Simulation summary

| Crystal | Symmetry | Case | Method | Remark | Result |
|---|---|---|---|---|---|
| OH-terminated α-quartz SiO$_{2}$(0001) (9.7 geminal silanols/nm²) | - | etch step (*O)2Si(OH)2 + HI(g) → (*O)2SiI(OH) + H2O(g) (HI replacing OH), cell area 1.44 nm² | rev-vdW-DF2//r2SCAN+rVV10 | r2SCAN+rVV10 missed its lab check on barriers; a higher saddle may lie on the way; the saddle covers only a later part of the step; the saddle covers only part of the step | reverse barrier from the adsorbed products 0.78 eV |
| NiSi | No. 62 | point defect $\mathrm{Cl_{i}}$, most stable site, Cl takes a site of Si and pushes that atom out, Cl next to 6 Ni and 3 Si, one Si atom moved from its own site to a site of Ni, host Ni displaced off the lattice sites | r2SCAN | - | Cl Bader charge -0.58 e; volume of the Cl atom's Bader basin 15.6 Å³ |
| reaction CoHF(g) → CoF(g) + H(g) | - | - | B2GP-PLYP-D3(BJ)//ωB97X-D3(BJ) | not checked against measurements; a ground state's spin is unsure | bond dissociation energy at 0 K 3.08 eV |
| otherwise bare Si(001)-(2×1) | - | reaction PH2* → PH* + H* (decomposition of an adsorbed fragment; the group's H moves to a surface Si atom that is two bonds from its site, and its P atom bonds to a surface Si atom that is two bonds from its site) at the two atoms of one dimer (Si-PH2 and Ge-H), surface supercell of 2.36 nm² | transition-state theory on rev-vdW-DF2//r2SCAN+rVV10 | r2SCAN+rVV10 missed its lab check on barriers; a bare dimer is flat rather than buckled in some state; a spin crossing wasn't calculated; its electronic state is in doubt | log₁₀ of the first-order rate constant for barrier crossing at 400 °C, in s⁻¹ 4.2; log₁₀ of the first-order rate constant for barrier crossing at 600 °C, in s⁻¹ 6.2; log₁₀ of the first-order rate constant for barrier crossing at 800 °C, in s⁻¹ 7.4; log₁₀ of the first-order rate constant for barrier crossing at 1000 °C, in s⁻¹ 8.3 |
| bare W(110) | - | reaction Hf(NMe2)4 → C8H23HfN4* + H* (by C-H scission; Hf(NMe2)4 = tetrakis(dimethylamido)hafnium) at a full inhibitor layer of 2,2,6,6-tetramethyl-3,5-heptanedione (enol) (bound by Hthd → C11H19O2* + ½ H2; 1.3 per nm²), 1.48 nm² cell | r2SCAN+rVV10 | - | length of the reacting C–H bond in the transition-state structure 1.83 Å; length of the reacting H–W bond in the transition-state structure 1.87 Å; length of the reacting C–W bond in the transition-state structure 2.92 Å |
| amorphous In-Ga-Zn oxide (In:Ga:Zn = 3:1:1) | - | Ga atom (with a share of the trapped electrons; neighbours O at 1.85, 1.85, 1.89 and 1.91 Å; nearest metal In at 2.95 Å; 2.2 Å from the defect) at an O vacancy (charge 0; the missing O was bonded to 3 In and 1 Ga; nearest metals In at 2.1 Å, In at 2.1 Å, Ga at 2.2 Å, In at 2.4 Å and In at 2.6 Å) | LAK ΔSCF on r2SCAN geometries | not checked against measurements; a learned potential made the glass; it may ionize in a larger cell | gallium 2p core-level binding energy minus its mean value in the film without defects 0.42 eV |
| F in place of O in a stack of (010) monoclinic HfO$_{2}$ between (001) TiN electrodes | - | 2.1 Å from the outermost atomic plane of the electrode at interface 1, coordinated by 3 Hf and 1 Ti, 9.4×10¹³ cm⁻² | LAK | one site in one model; includes another atom's leaving its site | number of electrons transferred from the defect to the electrode (Bader) 0.52; Bader charge of the F atom -0.80 e |
| hafnon (HfSiO$_{4}$) | - | point defect $\mathrm{V_{O}}$, spin-polarized, total moment 0 μB at charge state +2 and 1 μB at charge state +1 | DD-r2SCAN | one charge is never the lowest (negative U); one vibration describes it poorly; such values missed their lab check | Huang–Rhys S of the final charge state +2 after a vertical transition at the geometry of charge state +1 39; accepting-mode phonon energy ħΩ for charge state +2, along the +2/+1 configuration coordinate 69 meV; Huang–Rhys S of the final charge state +1 after a vertical transition at the geometry of charge state +2 47; accepting-mode phonon energy ħΩ for charge state +1, along the +2/+1 configuration coordinate 44 meV; full width at half maximum of the emission band at 0 K for electron capture at charge +2 0.41 eV; free-to-bound emission linewidth at 0 K (hole capture in charge state +1) 0.58 eV |